Simulation summary

| Compound | Functional | Al-As distance to the leaving ligand in the reactant [Å] | Total Wiberg-Mayer bond order to the leaving ligand | Relaxed force constant of the bond that breaks [N/m] | Bader charge on the leaving ligand in the reactant [e] | Electronic dissociation energy to unrelaxed fragments [kJ/mol] |
|---|---|---|---|---|---|---|
| gas-phase reaction AlMeCl2(AsH3) → AlMeCl2 + AsH3 | PBE0-D3(BJ) | 2.631 | 0.47 | 49 | 0.05 | 82 |